First-principles data

According to PBEsol, GaAl₂Sb₃ (Imm2, orthorhombic) has a volume of 29.1 Å³ per atom. At the PET-MAD-S 1.6+D3(BJ) (machine-learned potential) level, Ag₄ClI₃ (P3m1, trigonal) (-1% axial strain in the [112̄0] direction) shows a volume of 30.0 Å³ per atom. At the PBEsol level, La₃FeAl₂O₉ (P4/mmm, tetragonal) (-2% axial strain in the [001] direction) shows a volume of 10.8 Å³ per atom. According to revPBE, Sn₂SSe (Pmm2, orthorhombic) has a volume of 28.2 Å³ per atom.